DFT results

Q: What does r2SCAN+rVV10 give for a (110) slab of zincblende zinc sulfide (space group F-43m) (7.6 Å film) (remark: doubtful: it includes the strain energy of another functional's geometry)?
A: The E_surf is 0.67 J m⁻².

Task: estimate the SevenNet-0 (machine-learned potential) result for a (010) slab of monoclinic Co3Pt2PdO6 (space group C2/m) (8.4 Å film).
Answer: E_surf 0.65 J m⁻²

Task: estimate the PBEsol result for a (110) slab of orthorhombic PbZnMnTi (space group Pmm2) (7.1 Å film) (remark: doubtful).
Answer: E_surf 0.80 J m⁻²

Q: What does MACE-MPA-0 (machine-learned potential) give for a (010) slab of orthorhombic HfTi2CN2 (space group Immm) (6.7 Å film)?
A: The E_surf is 1.63 J m⁻².

Q: What does LDA give for a (11-20) slab of rhombohedral AlGaO3 (space group R-3) (9.8 Å film) (remark: doubtful: it includes the strain energy of another functional's geometry)?
A: The E_surf is 2.08 J m⁻².

Q: What does PBEsol give for a (100) slab of tetragonal Ni2BaAs2 (12.2 Å film)?
A: The E_surf is 0.83 J m⁻².

Task: estimate the PBE result for a (100) slab of FeB-type titanium monosilicide (6.5 Å film).
Answer: E_surf 2.29 J m⁻²

Q: What does r²SCAN give for the (001) surface of CuSe2 (space group Pa-3) (12.1 Å film) (remark: doubtful: it includes the strain energy of another functional's geometry)?
A: The E_surf is 0.17 J m⁻².